Computed values

When monoclinic perovskite BiMnO3 (space group #15) (transition: Curie) is calculated with r²SCAN+U fit to orders, the mean-field TC from exchange constants fitted to the energies of magnetic configurations is 628 K, the Curie–Weiss temperature ΘCW from exchange parameters fitted to magnetic orderings is 541 K and the magnon bandwidth W from a fit to the energies of magnetic configurations is 198 meV. Measurements on BiMnO3 (monoclinic distorted perovskite) find a Curie-Weiss temperature of 110 K (magnetic susceptibility).
When Ti7W (space group #2) is calculated with r²SCAN, the volume per atom is 17.2 A^3/atom.
When Ti3Cl2 (space group #164) is calculated with rev-vdW-DF2, the E_form is -1.00 eV atom⁻¹.
When TiNbO4 (space group #65) is calculated with r²SCAN, the maximum local moment m_max is 0.28 Bohr magnetons, the Js is 0.14 T, the Fermi-level spin polarization magnitude is 70 % and the FM stabilisation energy against the most favourable competing order is 10 meV per magnetic atom.
When MnCr2O6 (space group #2) is calculated with r²SCAN+U, the DOS at the Fermi level is 0.191 per eV per atom.
We ran PBE on Ge5B2O13 (space group C2) and found that its calculated band gap Eg is 4.09 eV.
When BaMg2Pb2 (space group #129) is calculated with r²SCAN, the net magnetization is 0.00 Bohr magnetons per atom.
When Hf3Te2S2Br4 (space group C2/m) is calculated with r²SCAN+rVV10, the E_form is -1.45 eV atom⁻¹.
We ran DD-r²SCANH on Ca4PNCl2 (space group #166) and found that its DD-r2SCANH minimum direct gap minus fundamental gap is 0.45 eV.
We ran PBEsol, harmonic on KLiBe2H6 (space group #5) and found that its lowest non-acoustic phonon frequency at Γ using the PBEsol functional (negative values denote imaginary modes) is 157 cm⁻¹, its highest Γ-point phonon frequency without LO-TO splitting (PBEsol) is 1913 cm⁻¹, its lowest cell-doubling zone-boundary phonon frequency from PBEsol (imaginary frequencies given as negative) is 59 cm⁻¹, its PBEsol highest phonon frequency ω_max is 1955 cm⁻¹, its average phonon frequency (PBEsol) is 773 cm⁻¹ and its ratio of upper to lower edge frequency of the lowest phonon band gap (PBEsol, 1 if no gap) is 1.02.
We ran PBE on NaCuMnS2 (space group P3m1) and found that its density is 3.72 g/cm^3, its E_compound − E_competing phases is 0 meV/atom and its cohesive energy per atom is 3.62 eV atom⁻¹.
When Ta2CoC MAX phase is calculated with r²SCAN, the bulk modulus K is 219 GPa.
We ran r²SCAN on NbFeP (space group #62) and found that its density is 7.91 g/cm^3, its cohesive energy per atom is 5.61 eV atom⁻¹ and its DOS at the Fermi level is 0.257 per eV per atom.
We ran r²SCAN+U on hexagonal FeInO3 and found that its density is 6.14 g/cm^3.
We ran r²SCAN+rVV10 on NaSnTeI (space group #123) and found that its volume per atom is 32.4 A^3/atom.
We ran r²SCAN on Ag5Zn2Fe3O10 (space group #12) and found that its net magnetization is 0.05 Bohr magnetons per atom.